Calculated properties

According to HSE06 ΔSCF on r²SCAN+rVV10 geometries, an F atom (in F3Si; bonded to Si, and to Hf of the surface) of reacted SiF4 (split into F3Si (on Hf and O) and F (on Hf)) on bare monoclinic HfO2(-111) (coverage 0.76 per nm²) (remark: its lab check passed, but had no case like this; other products may be lower) has a BE(F 1s) relative to E_vac of the surface prior to adsorption (single-line experimental calibration) of 693.00 eV.
At the PBEsol ΔSCF on r²SCAN+rVV10 geometries level, an F atom (bonded to Sn; one of 2 alike) of intact adsorbed SnF4 on α-Al2O3 (0001) (hydroxylated, bridging OH: 15.3 nm⁻²) (coverage 0.73 per nm²) (remark: its lab check passed, but had no case like this; at best metastable, as a reacted form is lower; a bond of the surface opens) shows a BE(F 1s) relative to E_vac of the surface prior to adsorption (single-line experimental calibration) of 688.19 eV.